[DFT (PBEsol)] fcc Rh Σ3(111)[1-10] symmetrical tilt grain boundary with Zr solute, one solute atom per 0.75 nm² (remark: the same calculation in r2SCAN missed its lab check): segregation energy from a substitutional site in bulk Rh (negative if bound) (most stable site) = -0.10 eV
[DFT (r2SCAN)] Ni at the coherent interface of Rh(111) with Ru(0001), substituting for Rh 1.1 Å from the interface plane, one solute atom per 0.75 nm², matched at 1:1 surface cells, rotated by 0°, Ru strained by -0.6% and -0.6% (remark: not checked against measurements; an idealized interface, with no sites tried inside the Ru): segregation energy from a substitutional site in bulk Rh (negative if bound) = 0.12 eV